{"formula": "CuGaHg2Se4", "sg": "I-4", "xc": "PET-OMAD-S (machine-learned potential)", "formation energy from the elements [eV atom⁻¹]": -0.33}
{"formula": "Mg2PdH4", "sg": "I4/mmm", "xc": "PBEsol", "formation energy from the elements [eV atom⁻¹]": -0.27}